Simulation summary

Task: estimate the ωB97M-V/SMD//B3LYP-D4 result for the reaction intermediate for cleavage of the Ge–O bond in Ge(OH)3-OGe(OH)3 (GeO2 cluster model) by HF in aqueous solution (4 further explicit waters, etchant at 1 mol/L, associative path; at this point: adduct).
Answer: Ge(central)–O(leaving) Wiberg index 0.54, IAO atomic charge at the Ge centre 1.76 e, intrinsic atomic orbital (IAO) charge of the departing oxygen -0.92 e and Wiberg bond order (WBO) of the new germanium–fluorine bond 0.47

Q: What does ωB97M-V/SMD//B3LYP-D4 give for the transition state in the aqueous cleavage of the Ge-O bond of Ge(GeH3)2(OH)-OGeH3 (a cluster model of germanium's native oxide) by water (3 further explicit waters, in pure water, direct path with no adduct; at this point: Ge-O forms, Ge-O breaks and 2 H transfers)?
A: The Ge(central)–O(leaving) Wiberg index is 0.26, the IAO atomic charge at the Ge centre is 0.86 e, the intrinsic atomic orbital (IAO) charge of the departing oxygen is -0.81 e and the bond order (Wiberg) of the nascent Ge–O bond is 0.39.

Task: estimate the ωB97M-V/SMD//B3LYP-D4 result for the third transition state in the aqueous cleavage of the Ge-O bond of Ge(OH)3-OSiH3 (a cluster model of SiGe's oxide) by HF (1 further explicit water, etchant at 1 mol/L, associative path; at this point: Ge-O breaks).
Answer: Ge(central)–O(leaving) Wiberg index 0.11, IAO atomic charge at the Ge centre 1.82 e and intrinsic atomic orbital (IAO) charge of the departing oxygen -0.89 e

Q: What does ωB97M-V/SMD//B3LYP-D4 give for the third transition state in the aqueous cleavage of the Ge-O bond of Ge(OH)3-OSiH3 (a cluster model of SiGe's oxide) by H3PO4 (2 further explicit waters, etchant at 1 mol/L, associative path; at this point: Ge-O breaks)?
A: The Ge(central)–O(leaving) Wiberg index is 0.17, the IAO atomic charge at the Ge centre is 1.77 e and the intrinsic atomic orbital (IAO) charge of the departing oxygen is -0.87 e.

Q: What does ωB97M-V/SMD//B3LYP-D4 give for the second transition state in the aqueous cleavage of the Ge-O bond of Ge(OH)3-OGe(OH)3 (a cluster model of GeO2) by HF2⁻ (6 further explicit waters, etchant at 1 mol/L, associative path; at this point: H transfer)?
A: The Ge(central)–O(leaving) Wiberg index is 0.45, the IAO atomic charge at the Ge centre is 1.76 e and the intrinsic atomic orbital (IAO) charge of the departing oxygen is -0.85 e.

Task: estimate the ωB97M-V/SMD//B3LYP-D4 result for the second saddle point along the reaction path for Ge–O bond rupture by HCl in water-solvated Ge(OH)-OGeOH (cluster model for GeO) (3 further explicit waters, etchant at 1 mol/L, its parts already together, associative path; at this point: H transfer).
Answer: Ge(central)–O(leaving) Wiberg index 0.82, IAO atomic charge at the Ge centre 0.90 e and intrinsic atomic orbital (IAO) charge of the departing oxygen -0.91 e

Task: estimate the ωB97M-V/SMD//B3LYP-D4 result for the fourth transition state in the aqueous cleavage of the Ge-O bond of Ge(OH)3-OSiH3 (a cluster model of SiGe's oxide) by oxalic acid (3 further explicit waters, etchant at 1 mol/L, associative path; at this point: H transfer).
Answer: Ge(central)–O(leaving) Wiberg index 0.64, IAO atomic charge at the Ge centre 1.71 e and intrinsic atomic orbital (IAO) charge of the departing oxygen -1.00 e

Task: estimate the ωB97M-V/SMD//B3LYP-D4 result for the third intermediate in the aqueous cleavage of the Ge-O bond of Ge(OH)3-OSiH3 (a cluster model of SiGe's oxide) by water (4 further explicit waters, in pure water, associative path; at this point: adduct).
Answer: Ge(central)–O(leaving) Wiberg index 0.33, IAO atomic charge at the Ge centre 1.74 e and intrinsic atomic orbital (IAO) charge of the departing oxygen -0.84 e

Q: What does ωB97M-V/SMD//B3LYP-D4 give for the second intermediate (Int2) for OH⁻ attack on Ge(OH)-OGeOH (a cluster representing GeO) leading to Ge–O bond rupture in water (3 further explicit waters, etchant at 1 mol/L, associative path; at this point: adduct)?
A: The Ge(central)–O(leaving) Wiberg index is 0.45, the IAO atomic charge at the Ge centre is 0.81 e and the intrinsic atomic orbital (IAO) charge of the departing oxygen is -0.78 e.